amorphous SiO₂ with 4.1 OH/nm², H2 adsorbed on a full inhibitor layer of methanesulfonic acid (bound by MeSO3H + OH* → CH3SO3* + H2O; 3.4 per nm²), 1.45 nm² slab cell, gas phase at 10 Pa / transition-state theory on optB88-vdW//r2SCAN+rVV10 (remark: r2SCAN+rVV10 missed its lab check on layers' densities and losses; one patch of a glass that a learned potential made; the slab has a lower form) / log10(equilibrium coverage) of the molecularly adsorbed species at 250 °C, as a fraction of sites and with reactions neglected -7.0